{"formula": "AlCoBe4", "sg": "F-43m", "xc": "HSE06", "volume [Å³ per atom]": 8.6}